With PBEsol, we obtain for HgCdS₂ in P4/mmm a C13 of 63.07 GPa, a C33 of 123.8 GPa, a C44 of 27.79 GPa, a Poisson's ratio (Voigt–Reuss–Hill average) of 0.345, a polycrystalline longitudinal sound velocity of 3.948 km s⁻¹ and a shear sound speed (polycrystalline) of 1.918 km s⁻¹.
Calculations on H₄Pb₂CuO₄I₂ in P4mm with PBEsol+U yield a largest on-site spin moment of 0.692 μ_B.
With PBEsol, we obtain for FeAl5 in P-62m (spins alternating (10-11) planes) a mass per unit volume of 3.725 g/cm³ and an average nearest-neighbor distance of 2.638 Å.
Calculations on Mg₉Te₂SeC₉ in P6̄2m with SevenNet-l3i5 (machine-learned potential) yield a lowest ω_opt(Γ) (< 0 if imaginary) of -130.8 1/cm.